At the GLLB-SC level, monoclinic potassium fluoroselenite (No. 11) ([100] axis strained uniaxially by +1.6%) shows a calculated direct gap E_g,dir of 6.092 eV.